compound & case & method & shortest bond from adsorbate O to surface Rh [Å] & C-H bond length within the adsorbate [Å] & C-O bond length within the adsorbate [Å] & O-H bond length within the adsorbate [Å] \\
\hline
CH3OH adsorbate on Rh(211) precovered with acetylacetonate (acac) at an areal density of 1.7 nm⁻² & 1.78 nm² cell, acac: acetylacetonate & rev-vdW-DF2 & 2.17 & 1.10 & 1.44 & 1.01 \\